Calculated properties

With HSE06-D3(BJ)//r²SCAN+rVV10, we obtain for the reaction H2 → H* + H* (dissociative adsorption) on monolayer MoS2, with one top S in 16 missing (1.40 nm² cell) (remark: a much lower form of the product may exist; a structure isn't fully relaxed; its k-points omit Γ, so the gap may be too wide) a calculated electronic gap of the thin slab model with its surface states following the reaction and release of any volatile product of 1.32 eV, an E_HOMO (slab, vs. vacuum, after reaction, any gas product removed) of -5.28 eV and a slab ε_LUMO referenced to the vacuum level (after the step, any evolved gas removed) of -3.96 eV.
Calculations on Co substituting for Al at the coincidence interface of Al-terminated θ-CuAl2(001) with O-terminated α-quartz SiO2(0001) (one solute atom per 1.08 nm², matched at 3:5 surface cells, rotated by 15°, SiO2 strained by 3.5% and -0.4%) with PBEsol (remark: not checked against measurements; an idealized interface, with no sites tried inside the SiO2; the partner has distorted; may depend strongly on the coverage; the solute relaxes over 1 Å off that site) yield a ΔE_seg for the lowest-energy segregation site, bulk CuAl2 substitutional reference (negative = attractive) of -1.03 eV.
With PBEsol, we obtain for the surface step with line direction [010] on the (100) plane of nickel (Ni) (space group Fm-3m, cubic) (unreconstructed, one layer high) (remark: not checked against measurements; not resolved from the numerical error) a step interaction parameter A (E_int/L = A/w² for step length L and terrace width w) of 11 meV Å.
With DD-PBE0 on HSE06 geometries, we obtain for a H–Mg defect pair (H(i)–Mg(B)) in h-boron nitride (at the measured lattice, charge -1, spin 1/2, about Cs symmetry, nucleus: Mg with 4 N at 1.95 to 2.25 Å and 1 H at 2.07 Å, part of the defect, 2.36 Å from the atom with the most spin) (remark: this charge is never the stable one) an e²qQ/h for ²⁵Mg of 16.4 MHz and a net spin within the atom's Voronoi cell of 0.182 electrons.
Calculations on the reaction Si2H6* + I* → SiH3SiH2* + HI* on Si-terminated NbSi2(10-12) precovered with 5.2 I per nm² (1.53 nm² cell) with optB88-vdW//rev-vdW-DF2 (remark: the same calculation in rev-vdW-DF2 missed its lab check on clean surfaces' barriers; the layer rearranges into a higher form than its reference, and a lower one may exist; the barrier may be too high, as the path starts above the reactants' lowest state) yield an Ea of the reverse step, with the products adsorbed apart as the reference of 2.91 eV.
With RPBE, we obtain for a single silver adatom on iridium (111) subjected to 1.5% in-plane biaxial compression (remark: the same calculation in r2SCAN+rVV10 missed its lab check on metal adatoms) an atomic adsorption energy with respect to the isolated atom (negative means binding) of -2.015 eV.
Calculations on the gas-phase oxidative-addition pathway from Ru(CH2CHCHCH2)(CO)2 + H2O to RuH(CH2CHCHCH2)(OH)(CO)2 with ωB97X-D3(BJ) (remark: a species has a lower, rearranged form) yield a net atomic charge of Ru in the product from Hirshfeld population analysis of 0.33 e.
With binary-encounter-Bethe (BEB) theory on G0W0 levels//ωB97X-D3(BJ), we obtain for gaseous PMe2Ph (name: dimethyl(phenyl)phosphine) (remark: not checked against measurements) an energy of the electron-impact ionisation cross-section maximum of 68 eV.
Calculations on Pt migration by the interstitial mechanism in Ta2AlC (space group P63/mmc) with r2SCAN (remark: not checked against measurements) yield an Em in the (001) plane of 0.64 eV, an upper bound on the migration barrier for three-dimensional diffusion of 11.20 eV and a formation energy of the highest transition state for Pt migration, referenced to bulk Pt of 0.43 eV.
Calculations on the dissociation of adsorbed CH4 into adsorbed CH3 and H on Al(CH3)-precovered Al/Co-terminated CoAl(110) (6.6 Al(CH3)/nm²) (0.91 nm² cell) with harmonic transition-state theory on rev-vdW-DF2 (remark: this method missed its lab check on clean surfaces' barriers; the barrier may be too high, as the path starts above the reactants' lowest state) yield a log10 of the rate constant of the forward reaction in s⁻¹ at 200 °C of -2.6, a log10 of the rate constant of the forward reaction in s⁻¹ at 300 °C of -0.4, a log10 of the rate constant of the forward reaction in s⁻¹ at 400 °C of 1.2 and a base-10 logarithm of the reaction probability per incident gas molecule at 300 °C, if not blocked by the layer of -12.1.
Calculations on the reaction N2O* → N2* + O* on Rh(111) precovered with 1.3 hfac per nm² (1.57 nm² cell, hfac: hexafluoroacetylacetonate) with rev-vdW-DF2 (remark: this method missed its lab check on clean surfaces' barriers) yield an activation energy from the adsorbed reactant of 0.09 eV, an Ea of the reverse step, with the products adsorbed apart as the reference of 2.75 eV and a transition-state energy referenced to the vapor-phase reactant of -0.39 eV.
Calculations on an In atom (bonded to 5 O; to 6 O without the defect; 3.82 Å from the defect) at an O vacancy holding two H (charge 0; as two H on metals; the missing O was bonded to 1 Ga and 3 Zn; nearest metals Zn at 1.7 Å, Zn at 2.0 Å, Ga at 2.3 Å, Zn at 2.9 Å and Ga at 3.2 Å) in amorphous In-Ga-Zn-O (In:Ga:Zn = 1:3:2) with LAK on r²SCAN geometries (remark: such values missed their lab check, which had only other elements; a learned potential made the glass) yield a ¹¹⁵In NMR quadrupolar coupling parameter C_Q of 220 MHz.
With LAK on r²SCAN geometries, we obtain for an O atom (bonded to 2 In and 2 Zn; 2.81 Å from the defect) at an O vacancy holding two H (charge 0; as two H on metals; the missing O was bonded to 2 In and 2 Zn; nearest metals Zn at 2.1 Å, In at 2.3 Å, In at 2.5 Å, In at 3.0 Å and Zn at 3.3 Å) in amorphous In-Zn oxide (In:Zn = 2:1) (remark: such values missed their lab check; a learned potential made the glass; includes a lasting rearrangement of the glass; the sign means little, as η is near 1) a ¹⁷O quadrupolar coupling constant C_Q of -2.63 MHz.
Calculations on P on Se's site in Zn4SeS3 (space group P-43m) (an ordered alloy) with HSE06 (remark: not checked against measurements) yield a highest stable charge state of 1 e and a q_min (lowest stable charge state) of -1 e.
With binary-encounter-Bethe (BEB) theory on G0W0 levels//ωB97X-D3(BJ), we obtain for gaseous Ge(OEt)4 (name: tetraethoxygermane) (remark: not checked against measurements) a total ionization cross section at an incident electron energy of 12 eV of 0.639 Å², a total ionization cross section at an incident electron energy of 15 eV of 3.39 Å², a total ionization cross section at an incident electron energy of 20 eV of 10.5 Å², a total ionization cross section at an incident electron energy of 30 eV of 21.4 Å², a total ionization cross section at an incident electron energy of 50 eV of 31.0 Å² and a total ionization cross section at an incident electron energy of 70 eV of 33.4 Å².
With PBEsol on r²SCAN geometries, we obtain for Ga in solid solution in pentatitanium trisilicide (Ti5Si3) (space group P63/mcm, hexagonal) (rich limits set by the pure elements or spontaneous vacancies, ignoring other compounds) (remark: the same calculation in r2SCAN missed its lab check; this route is in doubt) a Ti-rich equilibrium activation enthalpy of diffusion via V_Ti, with its most stable site as the zero of energy of 8.15 eV and a Q (V_Ti mechanism, equilibrium, Si-rich, from the most stable site) of 3.89 eV.